Calculated properties

Q: What does DFT (r2SCAN) give for Fe3Sc2Si (P6_3/mmc, no. 194)?
A: The volume is 14.5 Å³ per atom.

Q: What does DFT (LDA) give for CuMg3Sc4 (P4/mmm, no. 123)?
A: The shear modulus is 29 GPa and the Young's modulus is 76 GPa.